Hg-Sn-Bi compound HgSnBi2 [I-42d]
functional: BEEF-vdW
electronic DOS in a window of about ±0.2 eV centered on the Fermi energy: 0.178 states/eV per atom